Computed values

bare TiN(100), bis(ethylcyclopentadienyl)ruthenium adsorbed on a full inhibitor layer of 1,3-dimethylimidazol-2-ylidene (bound by IMe → C5H7N2* + ½ H2; 3.4 per nm²), less one molecule per cell,, 1.78 nm² cell, gas at 10 Pa; transition-state theory on r²SCAN+rVV10 (remark: not checked against measurements; with estimated vibrations); log10 of the equilibrium fractional coverage by the intact molecule at 250 °C, ignoring reactions: -5.8
a-SiO2 (4.1 OH/nm²), bis(ethylcyclopentadienyl)ruthenium adsorbed on a full inhibitor layer of (diethylamino)trimethylsilane (bound by SiMe3(NEt2) + H* → SiC3H9* + C4H11N; 2.8 per nm²), 10 Pa gas pressure, 1.45 nm² cell; transition-state theory on r²SCAN+rVV10 (remark: not checked against measurements; one patch of a glass that a learned potential made; the slab has a lower form; with estimated vibrations); log10 of the equilibrium fractional coverage by the intact molecule at 250 °C, ignoring reactions: -9.3